Calculated properties

## near-interfacial V_O in an amorphous HfO2/SiO2 bilayer, both layers amorphous, 1.5 Å into the amorphous SiO2 from interface 1
r²SCAN results
remark: one site in one model; shallow levels aren't counted
energetically favored charge state with the Fermi level at the top of the valence band of amorphous HfO2: 2 e
q at E_F = E_CBM of amorphous HfO2: 0.00 e